Computed values

Si: silicon with 1 B and 2 P added, and 2 Si removed, in charge state +1, structure 8b920b was studied in PBEsol, where its energy difference ΔE with respect to the starting configuration equals -0.25 eV.